DFT results

transition-state theory on optB88-vdW//r2SCAN+rVV10 run on bare Cu(111) surface, trihydrido(trimethylamine)aluminium adsorbed on a full inhibitor layer of aniline (bound by aniline → C6H6N* + ½ H2; 5.4 per nm²), cell footprint 1.48 nm² (remark: not checked against measurements; with estimated vibrations) finished: log10 of the rate constant of molecular desorption in s⁻¹ (150 °C) = 12.5
transition-state theory on optB88-vdW//r2SCAN+rVV10 run on bare Ru(0001) surface, reaction [C6H5S]* + Ru(tmm)(CO)3 → [C6H5S]Ru(tmm)(CO)2* + CO (Ru(tmm)(CO)3 = tricarbonyl(trimethylenemethane)ruthenium) at a full inhibitor layer of benzenethiol (bound by PhSH → C6H5S* + ½ H2; 1.9 per nm²), lateral cell area 1.57 nm², under 10 Pa of gas (remark: not checked against measurements; from a constrained structure, not a true saddle; with estimated vibrations) finished: log10 of the rate constant of the reaction from the adsorbed state in s⁻¹ (250 °C) = 2.2
rev-vdW-DF2//r2SCAN+rVV10 run on amorphous WO3 with 4.1 OH per nm² (a model of tungsten's native oxide), carrying the product of O-H* + Mo(cht)(CO)3 → O-Mo(CO)3(cht·H)*, H2 adsorbed, cell footprint 1.46 nm² (remark: not checked against measurements; one patch of a glass that a learned potential made; the precursor's own reaction is doubtful) finished: molecular adsorption energy (negative if bound) = -0.10 eV
r2SCAN+rVV10 run on bare TiN(100), reaction MoO2Cl2 → MoO2Cl* + Cl* at a full inhibitor layer of 1,2-ethanedithiol (bound by ethanedithiol → C2H5S2* + ½ H2; 3.4 per nm²), less one molecule per cell,, 1.78 nm² cell (remark: not checked against measurements; other bonds change too; the reference layer relaxed to a lower form) finished: reaction energy (from the separated reactants to the adsorbed products) = -3.71 eV
rev-vdW-DF2//r2SCAN+rVV10 run on bare W(110), reaction Ru(tmm)(CO)3 → C7H5O3Ru* + H* (by C-H scission; Ru(tmm)(CO)3 = tricarbonyl(trimethylenemethane)ruthenium) at a full inhibitor layer of butanethiol (bound by BuSH → C4H9S* + ½ H2; 6.1 per nm²), less one molecule per cell,, 1.48 nm² cell (remark: not checked against measurements; the reference layer relaxed to a lower form) finished: transition-state energy (relative to the separated reactants) = 1.52 eV, activation barrier (from the adsorbed state) = 1.99 eV, shift of the transition-state energy by the inhibitor (inhibited less uninhibited surface, each at its best site) = 6.52 eV, reaction energy (from the separated reactants to the adsorbed products) = 0.42 eV
transition-state theory on ωB97M-V//r2SCAN+rVV10 run on amorphous MoO3 with 4.1 OH per nm² (a model of molybdenum's native oxide), carrying the product of O-H* + Ru(tmm)(CO)3 → O-Ru(CO)3(tmm·H)*, reaction Ru(CO)3(tmm·H)* + H2 → Ru(CO)2(tmm·H)(H2)* + CO, 1.46 nm² cell, gas at 10 Pa (remark: not checked against measurements; one patch of a glass that a learned potential made; the ligand could probably leave far faster unaided; with estimated vibrations) finished: log10 of the reverse rate constant in s⁻¹ (250 °C) = 7.2
optB88-vdW//r2SCAN+rVV10 run on a-SiO2 with an OH site density of 4.1 sites/nm², reaction C4H11O2Si* + H2O → C4H12O3Si + H* at a full inhibitor layer of butyltrihydroxysilane (bound by Si(nBu)(OH)3 + H* → SiC4H11O2* + H2O; 2.8 per nm²), cell footprint 1.45 nm² (remark: r2SCAN+rVV10 missed its lab check on layers' densities and losses; one patch of a glass that a learned potential made; the slab has a lower form) finished: activation barrier (from the adsorbed state) = 1.74 eV, transition-state energy (relative to the separated reactants) = 0.85 eV, reaction energy (from the separated reactants to the adsorbed products) = -0.15 eV, reaction energy (from the separated reactants to the separated products) = 1.38 eV, desorption energy of the gaseous product = 1.53 eV
r2SCAN+rVV10 run on β-phase Si3N4 (0001) facet with areal densities [Cl] = 6.0 nm⁻² and [NH] = 6.0 nm⁻², bis(cyclopentadienyl)ruthenium adsorbed, cell footprint 1.50 nm² finished: change in the cell's dipole moment on adsorption (positive if its positive end points outward) = 0.08 e Å, zero-point correction to the adsorption energy = 0.02 eV, harmonic entropy of adsorption (250 °C, 1 bar) = -158 J/(mol K)
r2SCAN+rVV10 run on bare Mo(110) surface, reaction MoO2Cl2 → MoO2Cl* + Cl* at a full inhibitor layer of iodoethane (bound by EtI → C2H5* + I*; 2.6 per nm²), cell footprint 1.54 nm² (remark: not checked against measurements; a higher saddle may lie on the way; from a constrained structure, not a true saddle; the inhibitors move aside, over an unknown barrier) finished: transition-state energy (relative to the separated reactants) = -2.83 eV
ωB97M-V//r2SCAN+rVV10 run on a-Al2O3 with an OH site density of 7.2 sites/nm², reaction acetone → acetone* (bound by its C and its O, with one of the surface's OH pulled off it and onto the C in the product's settled form), cell footprint 1.11 nm² (remark: not checked against measurements; one patch of a glass that a learned potential made; the slab has a lower form) finished: reaction energy (from the separated reactants to the adsorbed products, with the surface annealed) = -0.83 eV
transition-state theory on rev-vdW-DF2//r2SCAN+rVV10 run on bare (001) face of TiSi2 in the C54 structure (Strukturbericht notation), reaction Si-[C3H9Si]* + Hf(NMe2)4 → Si-Hf(NMe2)3* + [C3H9Si]NMe2* (Hf(NMe2)4 = tetrakis(dimethylamido)hafnium) at a full inhibitor layer of (dimethylamino)trimethylsilane (bound by SiMe3(NMe2) → SiC3H9* + C2H6N*; 1.3 per nm²), lateral cell area 1.57 nm², under 10 Pa of gas (remark: not checked against measurements; the slab has a lower form; with estimated vibrations) finished: log10 of the rate constant of the reaction from the adsorbed state in s⁻¹ (250 °C) = -10.2
transition-state theory on HSE06-D3(BJ)//r2SCAN+rVV10 run on amorphous HfO2 with 6.7 OH per nm², reaction [C4H9S]* + HfCpCl3 → Cl* + [C4H9S]Hf(C5H5)Cl2 (HfCpCl3 = trichloro(cyclopentadienyl)hafnium) at a full inhibitor layer of butanethiol (bound by BuSH + OH* → C4H9S* + H2O; 3.3 per nm²), less one molecule per cell,, 1.19 nm² cell, gas at 10 Pa (remark: not checked against measurements; an unconfirmed saddle; one patch of a glass that a learned potential made; with estimated vibrations) finished: log10 of the net rate per site in s⁻¹, ignoring competing reactions (150 °C) = -9.3, log10 of the net rate per site in s⁻¹, ignoring competing reactions (250 °C) = -3.8, log10 of the net rate per site in s⁻¹, ignoring competing reactions (350 °C) = -0.8